We ran DFT-LDA on half-Heusler MgNiSb (F-43m) and found that its formation energy is -0.5 eV atom⁻¹. We ran optB88-vdW on MgK₂I₄ (I4/mmm) and found that its formation energy is -1.8 eV atom⁻¹.